{"formula": "alpha-quartz germanium(IV) oxide", "case": "F_O–F_O, charge +1, spin 1/2, about C1 symmetry, nucleus: Ge with 4 O at 1.73 to 1.74 Å, 3.39 Å from the atom with the most spin", "xc": "DD-PBE0 on HSE06 geometries", "remark": "this charge is never the stable one", "net spin within the atom's Voronoi cell [electrons]": 0.016}
{"formula": "OH⁻-mediated Si–N bond breaking in the SiF3-NHSiF3 cluster model of silicon nitride in water", "case": "3 further explicit waters, etchant at 1 mol/L, associative path", "xc": "ωB97M-V/C-PCM//B3LYP-D4", "remark": "this method missed its lab check; the change with temperature is unreliable; ωB97M-V's Si-N barriers are far below those from measured etch rates", "log10 of the Eyring rate constant per bond (s⁻¹) at 80 °C and 1 M etchant": 0.0}
{"formula": "ordered Ga0.5Al0.5Sb", "sg": "P-4m2, tetragonal", "case": "Si_Sb center, an ordered alloy", "xc": "HSE06 + a hydrogenic model with r²SCAN's band mass", "remark": "spin-orbit coupling matters here, and is left out; not checked against measurements", "acceptor ionization energy (-1/0) [eV]": 0.02, "(-1/0) acceptor level below the conduction band [eV]": 1.07}
{"formula": "amorphous indium gallium zinc oxide with an atomic ratio of In:Ga:Zn = 2:1:1", "case": "Zn atom (bonded to 4 O; to 5 O without the defect; 3.64 Å from the defect) at an O vacancy holding one H (charge -1; as H on metal; the missing O was bonded to 1 In, 1 Ga and 1 Zn; nearest metals Zn at 1.5 Å, Ga at 1.8 Å, In at 2.0 Å, Ga at 2.7 Å and Zn at 3.5 Å)", "xc": "r²SCAN", "remark": "not checked against measurements; a learned potential made the glass; the structure isn't a minimum in HSE06; it may ionize in a larger cell; metals trap two of the electrons, and in HSE06 such forms are almost never as stable as charge +1; without the cell's charged background, about 0.2 eV higher per unit of positive charge; with the core hole its sign may differ", "Zn 1s binding energy shift without final-state effects, relative to the Zn average in the defect-free film [eV]": -0.07, "initial-state Zn 1s core-level binding energy shift relative to the same atom in the defect-free structure [eV]": -0.09}
{"formula": "β-trisilicon tetranitride", "case": "Zn_Si center, neutral, 2 unpaired electrons, 1e20 defects/cm³, averaged over directions", "xc": "HSE06 (partly with r²SCAN force constants) + T-matrix and Boltzmann transport", "remark": "the same calculation in r2SCAN missed its lab check; leaves out scattering by the defect's spin or reorientation; may not be converged in the phonon mesh; this method makes the pure crystal's conductivity far too high; the force constants are rough", "lattice thermal conductivity at 300 K with defect scattering from the mass difference only [W/(m·K)]": 133, "lattice thermal conductivity κL at 300 K including only the force-constant perturbation of the defect [W/(m·K)]": 83.3}
{"formula": "amorphous Ga-Zn-O with Ga:Zn = 2:1", "case": "Ga atom (with a share of the trapped electrons; neighbours O at 1.87, 1.90 and 1.96 Å; nearest metal Zn at 2.71 Å; 2.79 Å from the defect) at interstitial H (charge -1; as a hydroxyl; nearest metals Zn at 2.3 Å, Ga at 2.4 Å, Ga at 2.5 Å, Ga at 2.7 Å and Ga at 2.8 Å)", "xc": "LAK ΔSCF on r²SCAN geometries", "remark": "not checked against measurements; a learned potential made the glass; metals trap two of the electrons; includes a lasting rearrangement of the glass; without the cell's charged background, about 0.2 eV higher per unit of positive charge", "Ga 2p core-level shift (CLS) from the mean Ga binding energy in the pristine film [eV]": -0.24}
{"formula": "protolysis of CpIn by CH3OH in the gas phase, giving In(CH3O) and cyclopentadiene", "xc": "ωB97M-V//ωB97X-D3(BJ)", "Eckart tunnelling correction κ for the highest-energy TS at 100 °C": 1, "Eckart tunnelling correction κ for the highest-energy TS at 200 °C": 1, "Eckart tunnelling correction κ for the highest-energy TS at 300 °C": 1, "Eckart tunnelling correction κ for the highest-energy TS at 400 °C": 1}
{"formula": "(001) SnF4 surface", "case": "reaction Sn* + 4 F* + 4 H2O(g) → Sn vacancy + Sn(OH)4(g) + 4 HF(g) at a top Sn atom (originally bonded to 6 F), 1.65 nm² cell", "xc": "ωB97M-V//r²SCAN+rVV10", "remark": "r2SCAN+rVV10 missed its lab check on which materials etch", "total reaction energy per atom removed [eV]": 5.34}